1. HfCu [P4/nmm], (110) surface: r²SCAN+rVV10 surface energy per unit area 2.15 J/m2
2. LuTa3O9 [P2_1/m], (102) surface: r2SCAN surface energy per unit area 1.08 J/m2
3. Nd3GaO6 [Cmc2_1], (221) surface: r2SCAN (remark: may be polar) surface energy per unit area 1.15 J/m2
4. (NO2)PtF6 [Cmmm], (010) surface: r²SCAN+rVV10 surface energy per unit area 0.19 J/m2
5. Sc2Ti2N3 [C2/m], (31-1) surface: r2SCAN surface energy per unit area 1.53 J/m2
6. Cd2Ge2AsP3 [C2], (11-1) surface: r2SCAN surface energy per unit area 0.68 J/m2
7. Sn2TeSe [Pm], (001) surface: r²SCAN+rVV10 surface energy per unit area 0.30 J/m2
8. Ca3Cu4Si4 [Immm], (411) surface: r2SCAN surface energy per unit area 0.97 J/m2
9. RbRuF6 [R-3m], (10-10) surface: r2SCAN surface energy per unit area 0.13 J/m2
10. Cs2TeSe3 [P21/c], (102) surface: r²SCAN+rVV10 surface energy per unit area 0.19 J/m2
11. Ba3InAs3 [Pnma], (001) surface: r²SCAN+rVV10 surface energy per unit area 0.52 J/m2
12. MgCoNi [Imma], (211) surface: r2SCAN surface energy per unit area 1.83 J/m2